Computed values

Compound	Space group	Method	Shear modulus [GPa]	Young's modulus [GPa]	Poisson ratio	Density [g/cm³]	Hydrostatic bulk modulus [GPa]	Universal anisotropy index
Y2Ir4GaSi3	P-4m2	DFT-r2SCAN	58.1	158	0.36	10.9	187	0.20